First-principles data

crystal; space group; theory; wavelength of the reflectance dip [nm]; R at the reflectance dip [%]
CaMgNi; Pnma; r2SCAN meta-GGA; 490; 63
Cu2ZrIn; Fm-3m; r2SCAN meta-GGA; 520; 36
Mg3IrGa; Pmmn; r2SCAN meta-GGA; 630; 53
titanium monoselenide; P21/m; r²SCAN+rVV10; 470; 29
Y2ScZn3; P-3m1; r2SCAN meta-GGA; 400; 45
Pr2Bi; I4/mmm; r²SCAN+rVV10; 660; 39
Li5Sn2; R-3m; r2SCAN meta-GGA; 690; 30
La4Ni3Sb8; I-42m; r²SCAN+rVV10; 410; 39
TaFeNiAl; F-43m; r2SCAN meta-GGA; 530; 45
ZrTi2Ta; P4/mmm; r2SCAN meta-GGA; 510; 45
FeCo; Imma; r2SCAN meta-GGA; 480; 49
MgMnNiRh; F-43m; r2SCAN meta-GGA; 420; 42